DFT results

formula; symmetry; functional; result
Ca₂Pd₂O₅; Pmc2₁; r2SCAN; volume 12.4 Å³ per atom
Mn₂Te₂Se; P3̄m1; r2SCAN+rVV10; volume 23.6 Å³ per atom
GaAl₃O₆; I4₁/amd; r2SCAN; net magnetic moment 0.00 μB per atom
Ag₂IrWO₆; R3; r2SCAN; net magnetic moment 0.13 μB per atom
MgB2C2; Pnnm; r2SCAN+rVV10; "shear modulus 129 GPa; Young's modulus 301 GPa"
Mn₃Rh₄Ge; Im3̄m; r2SCAN+rVV10; "largest atomic moment 3.81 μB; magnetisation 1.41 T; size of the spin polarisation at Fermi level 54 %; lead of parallel spins over the best other order 44 meV per magnetic atom"
CaCrAs; P4/nmm; r2SCAN; net magnetic moment 0.00 μB per atom
Ba₄Sb₂O₉; P2₁/c; r2SCAN; formation energy -2.46 eV per atom
CuAuTa2Se5; Pm; r2SCAN+rVV10; "largest atomic moment 0.15 μB; magnetisation 0.00 T; size of the spin polarisation at Fermi level 0.00 %; lead of parallel spins over the best other order -5 meV per magnetic atom"
LaTiSbS₆; Pnma; r2SCAN+rVV10; formation energy -1.19 eV per atom
AlTi₃O₆; P2₁/c; r2SCAN; formation energy -3.17 eV per atom
Cu₂PtSi; C2/c; r2SCAN; net magnetic moment 0.00 μB per atom
Pt₂CrTiO₆; P1̄; r2SCAN+U; "density 8.98 g/cm³; energy above competing phases 61 meV/atom; states at Fermi level 0.09 per eV per atom"
AlCr₇O₁₂; R3; r2SCAN+U; volume 9.6 Å³ per atom
TlFeO(CO₃); P2₁2₁2; r2SCAN+U; volume 12.7 Å³ per atom
HfZr3O8; P-1; r2SCAN; net magnetic moment 0.00 μB per atom